PBE predicts that the (001) facet of B1 zirconium(III) nitride (slab thickness = 6.9 Å) has a mean distance to the nearest neighbour of 2.226 Å, a distance between the film's outermost nuclei of 4.727 Å and a shortest distance between two atoms of 2.155 Å.
PBE+D3(BJ) gives a 2D sheet of ScVTe10 (scandium vanadium telluride) in Amm2 (1L nanosheet) a mean distance to the nearest neighbour of 2.831 Å, a height between the outermost atoms of 5.189 Å, a lattice constant a of 3.857 Å and a lattice constant b of 13.51 Å.
PBEsol gives the (11-20) facet of Ru-Ir compound RuIr in P-6m2 (slab thickness = 9.5 Å) a mean distance to the nearest neighbour of 2.587 Å, a distance between the film's outermost nuclei of 7.878 Å and a shortest distance between two atoms of 2.562 Å.
PBEsol gives the (11-20) facet of ordered In0.75Ga0.25N in R3m (slab thickness = 3.4 Å) a mean distance to the nearest neighbour of 1.966 Å, a distance between the film's outermost nuclei of 2.000 Å and a shortest distance between two atoms of 1.837 Å.
LDA gives the (010) facet of Bi3SbS2Te4 in Cm (slab thickness = 4.2 Å) a mean distance to the nearest neighbour of 2.650 Å, a distance between the film's outermost nuclei of 4.196 Å and a shortest distance between two atoms of 2.452 Å.
PBE predicts that the (010) facet of Mg3Zn3SSe5 in Cm (slab thickness = 12.3 Å) has a mean distance to the nearest neighbour of 2.453 Å, a distance between the film's outermost nuclei of 10.82 Å and a shortest distance between two atoms of 2.340 Å.
PBEsol predicts that a (110) film of SrS (about 8 Å thick, with Ba for the outermost Sr) has a mean distance to the nearest neighbour of 2.941 Å, a height between the outermost atoms of 6.412 Å and a distance from a replaced site to the nearest atom of the rest of the film of 2.985 Å.
PBEsol predicts that the (11-20) facet of CoNiSi4 (cobalt nickel silicide) in R-3m (slab thickness = 3.8 Å) has a mean distance to the nearest neighbour of 2.277 Å, a distance between the film's outermost nuclei of 2.055 Å and a shortest distance between two atoms of 2.261 Å.
r2SCAN gives the (010) facet of orthorhombic palladium monogermanide (slab thickness = 3.6 Å) a mean distance to the nearest neighbour of 2.510 Å, a distance between the film's outermost nuclei of 2.662 Å and a shortest distance between two atoms of 2.510 Å.
PBE+D3(BJ) gives a sheet of 2H-PbI2 in P-3m1 (1 layer) a mean distance to the nearest neighbour of 3.244 Å, a height between the outermost atoms of 3.813 Å and a lattice constant a of 4.545 Å.
PBEsol predicts that a (010)-oriented film of ordered W0.5Mo0.5 (roughly 9 Å in thickness, a {110} face of the cubic parent, outermost molybdenum substituted with tantalum) has a mean distance to the nearest neighbour of 2.675 Å and a height between the outermost atoms of 6.712 Å.
PBEsol predicts that the (11-20) surface of NbMoN2 in P-6m2 (8.8 Å film) has a mean distance to the nearest neighbour of 2.085 Å, a distance between the film's outermost nuclei of 7.295 Å and a shortest distance between two atoms of 2.018 Å.
r2SCAN+D3(BJ) gives a sheet of Sb2SSeTe in R3m (3 layers) a mean distance to the nearest neighbour of 2.821 Å, a height between the outermost atoms of 26.47 Å and a mean spacing of the layers of 9.730 Å.
PBE gives the (010) facet of YSc2N3 (yttrium scandium nitride) in C2/m (slab thickness = 4.9 Å) a mean distance to the nearest neighbour of 2.211 Å, a distance between the film's outermost nuclei of 3.305 Å and a shortest distance between two atoms of 2.170 Å.
PBEsol predicts that a (0001)-oriented film of Fe-Sn compound Fe3Sn (approximately 8 Å thick, with Si on the outermost Sn sites) has a mean distance to the nearest neighbour of 2.462 Å, a height between the outermost atoms of 6.144 Å and a distance from a replaced site to the nearest atom of the rest of the film of 2.522 Å.
PBEsol gives the (010) facet of GeSi2N4 in P2_1/m (slab thickness = 7.4 Å) a mean distance to the nearest neighbour of 1.708 Å, a distance between the film's outermost nuclei of 6.521 Å and a shortest distance between two atoms of 1.609 Å.